Rh2IrPt (P4/mmm), 193Ir Mössbauer spectrum by r2SCAN meta-GGA => δ(Ir) relative to metallic Ir 0.59 mm/s
SrRuIrP2 (I-4m2), 193Ir Mössbauer spectrum by r2SCAN meta-GGA => δ(Ir) relative to metallic Ir -0.29 mm/s
MnIrAsO6 (P-31c), 193Ir Mössbauer spectrum by r2SCAN meta-GGA => δ(Ir) relative to metallic Ir -0.32 mm/s
TiIrGa2 (Cmcm), 193Ir Mössbauer spectrum by r2SCAN meta-GGA => δ(Ir) relative to metallic Ir 0.49 mm/s